When H2 adsorbed on a full inhibitor layer of ethanol (bound by EtOH → C2H5O* + ½ H2; 5.9 per nm²) on clean Mo(110) (1.54 nm² cell, gas at 10 Pa) is calculated with transition-state theory on optB88-vdW//r²SCAN+rVV10 (remark: r2SCAN+rVV10 missed its lab check on layers' densities and losses; the reference surface relaxed to a lower form), the log10 of the equilibrium fractional coverage by the intact molecule at 250 °C, ignoring reactions is -6.6.